Zr2NbCo4Ge4 (space group Imm2)
functional: HISS
remark: doubtful: it includes the strain energy of another functional's geometry
enthalpy of mixing ΔH_mix from the Immm end members Nb3Co4Ge4 and Zr3Co4Ge4: -1.081 meV atom⁻¹